First-principles data

| compound | case | theory | remark | initial-state O 1s binding energy relative to the average for oxygen in the defect-free film [eV] | initial-state O 1s core-level binding energy shift relative to the same atom in the defect-free structure [eV] |
|---|---|---|---|---|---|
| amorphous In-Ga-Zn oxide (In:Ga:Zn = 1:2:1) | O atom (bonded to 4 In; 2.54 Å from the defect) at interstitial H (charge +1; as a hydroxyl; nearest metals Ga at 2.4 Å, In at 2.6 Å, In at 2.7 Å, In at 2.9 Å and In at 3.0 Å) | r2SCAN | not checked against measurements; a learned potential made the glass; without the cell's charged background, about 0.2 eV higher per unit of positive charge; with the core hole its sign may differ | -0.08 | -0.05 |
| Ga2O3 with an amorphous structure | O atom (neighbours Ga at 1.76 Å (which has 4 O), Ga at 1.81 Å (4 O); 2.56 Å from the defect) at an O vacancy holding one H (charge -1; as H on metal; the missing O was bonded to 3 Ga; nearest metals Ga at 1.5 Å, Ga at 1.7 Å, Ga at 2.2 Å, Ga at 2.9 Å and Ga at 3.4 Å) | r2SCAN | not checked against measurements; a learned potential made the glass; metals trap two of the electrons, and in HSE06 such forms are almost never as stable as charge +1; includes a lasting rearrangement of the glass; without the cell's charged background, about 0.2 eV higher per unit of positive charge; with the core hole its sign may differ | -0.83 | -0.69 |